Relaxed structures from a DFT study of the reaction TiCpCl3* → Ti(cyclo[CCHCHCHCH])Cl3* + H* on Si-terminated C54-TiSi2(111) precovered with 3.7 N(CH3)2 per nm²

They can include metastable forms and reference structures, such as a clean host or a free molecule. Learned potentials proposed many of the starting structures, and made any amorphous part.

A slab (C10H30N5Si48Ti24), relaxed in rev-vdW-DF2 with the first 30 atoms held:
117
Lattice="11.8869 0 0 -3.2621 11.4608 0 0 0 25" pbc="T T F"
Si 0.07 2.651 6
Si 6.014 2.651 6
Si 2.945 6.471 6
Si 8.889 6.471 6
Si -0.123 10.292 6
Si 5.82 10.292 6
Si 3.042 1.896 6.934
Si 8.986 1.896 6.934
Si -0.026 5.716 6.934
Si 5.917 5.716 6.934
Si 2.849 9.536 6.934
Si 8.792 9.536 6.934
Ti 5.072 0.384 7.256
Ti 11.016 0.384 7.256
Ti 2.004 4.204 7.256
Ti 7.947 4.204 7.256
Ti -1.065 8.024 7.256
Ti 4.879 8.024 7.256
Ti -0.968 3.448 8.19
Ti 4.975 3.448 8.19
Ti 1.907 7.269 8.19
Ti 7.85 7.269 8.19
Ti -1.162 11.089 8.19
Ti 4.782 11.089 8.19
Si 1.062 1.936 8.512
Si 7.005 1.936 8.512
Si 3.937 5.757 8.512
Si 9.88 5.757 8.512
Si 0.868 9.577 8.512
Si 6.812 9.577 8.512
Si 6.855 5.027 9.443
Si 3.796 8.856 9.45
Si 3.992 1.204 9.453
Si 9.944 1.212 9.458
Si 0.946 5.028 9.458
Si -2.146 8.858 9.451
Si 2.932 3.449 9.714
Si 8.855 3.455 9.709
Si -0.136 7.27 9.716
Si 5.798 7.298 9.741
Si 2.743 11.091 9.723
Si 8.677 11.108 9.74
Si -0.041 2.685 10.56
Si 5.877 2.694 10.598
Si 2.84 6.544 10.57
Si 8.78 6.528 10.562
Si -0.234 10.356 10.561
Si 5.746 10.389 10.635
Ti 2.009 1.186 11.131
Ti 7.928 1.199 11.064
Ti -1.06 5.008 11.138
Ti 4.874 5.002 11.11
Ti 7.758 8.836 11.154
Ti 1.818 8.854 11.176
Ti 4.984 0.388 11.893
Ti 1.897 4.218 11.892
Ti 7.785 4.168 11.893
Ti -1.2 8.023 11.867
Ti 10.907 0.4 11.995
Ti 4.784 7.971 12.031
Si 3.952 2.717 12.225
Si 9.806 2.728 12.191
Si 0.805 6.54 12.211
Si 6.89 6.502 12.152
Si -2.136 10.363 12.211
Si 3.865 10.419 12.232
Si 0.249 2.591 12.928
Si 3.125 6.272 12.937
Si 9.203 6.16 13.075
Si 0.124 10.074 13.079
Si 6.15 2.618 13.241
Si 6.122 9.808 13.164
N 6.833 11.224 14.066
H 8.309 0.907 14.151
N 5.55 8.563 14.358
H 7.4 7.543 14.553
H 8.526 10.04 14.6
H 4.032 1.409 14.741
H -0.716 7.381 14.665
C 9.177 0.668 14.776
N 9.489 6.132 14.801
H 1.768 8.564 14.811
H 3.782 9.657 14.766
N 0.224 9.978 14.842
H 9.707 1.605 15.023
N 5.955 2.245 14.951
C 7.87 10.808 15.034
C 6.454 7.674 15.092
H 7.806 4.974 15.225
H 5.987 6.683 15.237
H -1.259 11.426 15.157
H 11.744 0.222 15.305
C 4.457 8.944 15.258
C -1.297 6.834 15.422
C 4.767 1.643 15.523
H 7.866 2.896 15.515
H 3.875 8.049 15.541
C 1.186 9.152 15.535
H 8.826 0.205 15.716
C 8.687 5.383 15.737
C -0.705 10.66 15.716
H -0.612 6.133 15.94
C 6.928 2.57 15.973
H 7.406 10.407 15.955
H 5.024 0.704 16.051
H 6.683 8.093 16.091
H 1.883 9.76 16.146
H 9.259 4.542 16.178
H -1.662 7.566 16.172
H 0.684 8.443 16.222
H 4.85 9.406 16.186
H -1.435 9.959 16.169
H 4.289 2.324 16.256
H -0.172 11.16 16.547
H 7.136 1.688 16.608
H 6.563 3.376 16.642
H 8.342 6.023 16.573
